Computed values

Q: What does rSCAN give for a sheet of Ga6Te2Se3S (remark: doubtful: it includes the strain energy of another functional's geometry)?
A: The energy of mixing from Ga3TeSe2 and Ga3TeS2 as such sheets is 0.880 meV/atom.

Q: What does MACE-MPA-0 (machine-learned potential) give for a sheet of Ga6Te2SeS3?
A: The energy of mixing from Ga3TeSe2 and Ga3TeS2 as such sheets is 2.413 meV/atom.